Computed values

Formula, Symmetry, Method, CIE L*, "CIELAB a* (+ red, − green)", Color parameter b*, C* value in CIELAB color space
YGa₂Sb, No. 123, r2SCAN, 88, -1, 3, 3